DFT results

When Tl3BrF2 (P21/m) is calculated with HSE06, the computed least direct gap is 3.69 eV, the computed band gap with spin-orbit coupling is 3.41 eV and the computed least direct gap with spin-orbit coupling is 3.41 eV.